First-principles data

orthorhombic La<sub>2</sub>SiP (space group Cmcm); r2SCAN+rVV10; mean Bader basin volume (La): 24.0 Å³; mean Bader basin volume (Si): 27.9 Å³; mean Bader basin volume (P): 32.4 Å³
tetragonal Ba<sub>2</sub>LaPd<sub>4</sub>Sn<sub>3</sub> (space group P-4m2); r²SCAN; reflectance (450 nm): 37 %; reflectance (550 nm): 46 %; reflectance (633 nm): 48 %; reflectance (650 nm): 48 %
tetragonal MnNi<sub>15</sub>Sn<sub>4</sub> (space group P4/mmm); r²SCAN; magnetisation: 0.33 T; spin polarisation at Fermi level: -48 %
Sr2PtCu3As4 (space group P-4m2); r²SCAN; nearest neighbours (Cu–As): 2.45 Å; nearest neighbours (Pt–As): 2.55 Å; nearest neighbours (Sr–As): 3.30 Å